DFT results

According to RPBE, the Σ9 (221) symmetric tilt grain boundary about the [1-10] axis in CsCl-type NiAl with Al in place of Ni (1.35 solute atoms/nm²) (remark: not checked against measurements; a lower structure may exist) has a segregation energy from the same sort of site in bulk NiAl (negative if bound) (most stable site) of -1.12 eV.